Computed values

crystal	system	method	remark	partial charge of the reacting O atom at the transition state from Bader analysis [e]	partial charge of the reacting H atom at the transition state from Bader analysis [e]	partial charge of the reacting Mo atom at the transition state from Bader analysis [e]	partial charge of the reacting C atom at the transition state from Bader analysis [e]
amorphous SiO$_2$ surface bearing 4.1 OH groups per nm²	reaction O-H* + Mo(C6H6)2 → O-Mo(C6H6)(C6H6·H)* at a full inhibitor layer of (dimethylamino)trimethylsilane (bound by SiMe3(NMe2) + H* → SiC3H9* + C2H7N; 2.8 per nm²), supercell area of 1.45 nm²	r2SCAN+rVV10	a spectator ligand has slipped on or left its metal; one patch of a glass that a learned potential made; the slab has a lower form	-1.49	0.29	1.28	-0.20